Calculated properties

gas-phase ligand substitution of RuCl₄ with SiH₃N(CH₃)₂, giving Ru(N(CH₃)₂)Cl₃ and releasing SiH₃Cl
functional: ωB97X-D3(BJ)
remark: a ground state's spin is unsure
Δ_rS(298 K, 1 bar): -3.6 J/(mol K)
ZPE contribution to the enthalpy of reaction: 0.7 kJ mol⁻¹

the gas-phase abstraction TaH3Cp2 + OH → TaH2Cp2 + H2O
functional: ωB97X-D3(BJ)
Δ_rS(298 K, 1 bar): 12.9 J/(mol K)
ZPE contribution to the enthalpy of reaction: 7.6 kJ mol⁻¹

bimolecular gas-phase exchange HfF₄ + AlH₃ → HfHF₃ + AlH₂F
functional: ωB97X-D3(BJ)
Δ_rS(298 K, 1 bar): 24.2 J/(mol K)
ZPE contribution to the enthalpy of reaction: 2.7 kJ mol⁻¹

the gas-phase ligand exchange AlH(CH3)2 + BH3 → AlH2(CH3) + BH2CH3
functional: ωB97X-D3(BJ)
Δ_rS(298 K, 1 bar): 12.2 J/(mol K)
ZPE contribution to the enthalpy of reaction: 1.4 kJ mol⁻¹

bimolecular gas-phase exchange SnCl₂ + Zn(C₂H₅)₂ → Sn(C₂H₅)Cl + Zn(C₂H₅)Cl
functional: ωB97X-D3(BJ)
Δ_rS(298 K, 1 bar): 4.3 J/(mol K)
ZPE contribution to the enthalpy of reaction: 1.4 kJ mol⁻¹

gas-phase abstraction Ir(EtCp)(cod) + CH3 → Ir(cyclo[C(CHCH3)CHCHCHCH])(cod) + CH4, cod: 1,5-cyclooctadiene
functional: ωB97X-D3(BJ)
Δ_rS(298 K, 1 bar): 2.9 J/(mol K)
ZPE contribution to the enthalpy of reaction: 2.0 kJ mol⁻¹

gas-phase reaction HfCl4 + Si(OH)(OSiH3)3 → Hf(OH)Cl3 + SiCl(OSiH3)3, second reactant: a molecular model of a lone silanol; surface modeled: silica
functional: ωB97X-D3(BJ)
Δ_rS(298 K, 1 bar): 19.6 J/(mol K)
ZPE contribution to the enthalpy of reaction: -3.5 kJ mol⁻¹

gas-phase ligand exchange Ru(Me-amd)2(CO)2 + AlH3 → RuH(Me-amd)(CO)2 + AlH2(Me-amd), Me-amd: N,N'-dimethylacetamidinate
functional: ωB97X-D3(BJ) (ωB97X-V for some structures)
Δ_rS(298 K, 1 bar): 39.9 J/(mol K)
ZPE contribution to the enthalpy of reaction: 8.5 kJ mol⁻¹

gas-phase silylation Ti(N(CH3)2)3Cp + Si2H6 → Ti(N(CH3)2)2(SiH3)Cp + SiH3N(CH3)2
functional: ωB97X-D3(BJ)
Δ_rS(298 K, 1 bar): 16.5 J/(mol K)
ZPE contribution to the enthalpy of reaction: 4.4 kJ mol⁻¹

gas-phase ligand exchange Pt(CH3)2(cod) + AlH3 → PtH(CH3)(cod) + AlH2(CH3), cod: 1,5-cyclooctadiene
functional: ωB97X-D3(BJ)
Δ_rS(298 K, 1 bar): 37.7 J/(mol K)
ZPE contribution to the enthalpy of reaction: 1.8 kJ mol⁻¹

protolysis reaction RhCl(CO)₂(g) + CH₃CH(CH₃)OH(g) → Rh(CH₃CH(CH₃)O)(CO)₂(g) + HCl(g)
functional: ωB97X-D3(BJ)
Δ_rS(298 K, 1 bar): -48.1 J/(mol K)
ZPE contribution to the enthalpy of reaction: -15.6 kJ mol⁻¹

the gas-phase silylation SiH2Cl2 + Si2Cl6 → SiHCl2SiCl3 + SiHCl3
functional: ωB97X-D3(BJ)
Δ_rS(298 K, 1 bar): 14.8 J/(mol K)
ZPE contribution to the enthalpy of reaction: 0.7 kJ mol⁻¹